{"compound": "a-In-Ga-O (cation ratio In:Ga = 2:1)", "system": "O atom (bonded to 3 In and 1 Ga; 2.76 Å from the defect) at an O vacancy (charge 0; the missing O was bonded to 1 In and 2 Ga; nearest metals Ga at 2.0 Å, In at 2.1 Å, Ga at 2.3 Å, In at 2.4 Å and In at 3.2 Å)", "method": "r²SCAN", "remark": "such values missed their lab check; a learned potential made the glass; the sign means little, as η is near 1", "¹⁷O quadrupole coupling constant (C_Q) [MHz]": 2.93, "EFG asymmetry parameter η": 0.92}
{"compound": "monoclinic HfO2", "space_group": "#14", "system": "boron interstitial defect (B_{i}), net magnetization 0 μB (q = +1), 1 μB (q = 0)", "method": "r²SCAN", "remark": "one charge is never the lowest (negative U); from an extrapolated curve; such barriers missed their lab check, and real ones can be far lower", "classical thermal barrier for electron capture from the 1D configuration-coordinate model, starting charge state +1 [eV]": 0.09, "Marcus electron-capture barrier, q = +1 [eV]": 0.11}